Simulation summary

compound  space group  case  method  remark  result
HfTiAsSb  P63mc  -  LDA+SOC  -  density of states N(E) averaged over approximately EF ± 0.2 eV 0.711 states/eV per atom
indium monobismuthide  P4/mmm, no. 123  pressurized to 2 GPa  TASK  doubtful  mean carrier speed at the Fermi energy 9.738 10⁵ m/s
cubic zinc dioxide  -  under uniaxial strain of +1.5% in the [111] direction  PET-MAD-S 1.6+D3(BJ) (machine-learned potential)  -  elastic strain energy 1.174 meV per atom; σ (uniaxial, tension positive) 2.720 GPa
ordered Sr2.5Ca0.5Cd2  P4/mmm, no. 123  -  DFT-r2SCAN  -  average volume per atom 36.1 A^3/atom
VSn2  Fddd, no. 70  -  PET-OMat-S (machine-learned potential)  -  enthalpy of formation -0.07 eV atom⁻¹
NiAgPd3Al  P-6m2, no. 187  -  DFT-r2SCAN  -  average volume per atom 14.6 A^3/atom
CuTi2Sb3  P-4m2, no. 115  -  DFT-PBEsol  -  C33 179.3 GPa; C44 52.65 GPa; Poisson's ratio from the Hill-averaged bulk and shear moduli 0.267; longitudinal sound speed in the polycrystalline material 4.929 km/s; shear sound speed (polycrystalline) 2.778 km/s; Debye temperature (elastic) 343.9 K
trigonal elemental selenium  -  +4.5% [11-20] uniaxial strain, lateral dimensions fixed  MACE-MPA-0+D3(BJ) (machine-learned potential)  -  min. optical phonon freq. at Γ (imag. as negative) 74.32 1/cm
Pd2Pt2Al  I4/mmm, no. 139  -  DFT-r2SCAN  -  enthalpy of formation -0.46 eV atom⁻¹
Y8Te3  C2/m  +1% biaxial strain in the (100) plane  DFT-r2SCAN  -  average volume per atom 30.5 A^3/atom
PbS2  Fm-3m  -  DFT-r2SCAN  -  average volume per atom 25.4 A^3/atom
MnCoIn  I4mm, no. 107  -  PBEsol+SOC  -  density of states N(E) averaged over approximately EF ± 0.2 eV 0.657 states/eV per atom; maximum local spin moment 3.332 μ_B; largest orbital moment magnitude on any atom 0.070 μ_B